Within PBEsol, a single Pd atom adsorbed at the B step edge (triangular microfacet) of Au(111) (remark: the same calculation in r2SCAN+rVV10 missed its lab check on metal adatoms) is found to have an adsorption energy at the step foot, relative to the free atom (negative = bound) of -3.902 eV. Within r2SCAN+rVV10, an isolated In adatom at a close-packed step edge of Ni(100) (remark: this method missed its lab check on metal adatoms) is found to have an adsorption energy at the step foot, relative to the free atom (negative = bound) of -4.088 eV.